Calculated properties

Formula  Space group  Case  Method  Remark  Result  experiment
Al1 Cu1 Ti2  P4/mmm  -0.5% biaxial strain parallel to (001)  DFT-r2SCAN  -  N(E) within ~0.2 eV of EF 0.935 states/eV per atom  -
Fe1 Ni3  R-3m  uniaxial strain ε = -2.4% along [0001]  DFT-PBE  -  N(E) within ~0.2 eV of EF 1.194 states/eV per atom; average electron speed at the Fermi level 2.711 10⁵ m/s; spin polarization around the Fermi energy -65.16 %; maximum local spin moment 2.434 Bohr magnetons  unstrained Fe1 Ni3 (Cu3Au type, Pm-3m): ordered moment 2.97 μB (for Fe, ordered, neutron diffraction)
B1 Fe1 Ni1  Fmmm  -  DFT-PBEsol  -  N(E) within ~0.2 eV of EF 0.847 states/eV per atom; spin polarization around the Fermi energy -7.40 %; maximum local spin moment 1.592 Bohr magnetons  -
S2 Se2 Sn1 W1  -  ultrathin sheet  optB86b-vdW  doubtful  N(E) within ~0.2 eV of EF 0.311 states/eV per atom  -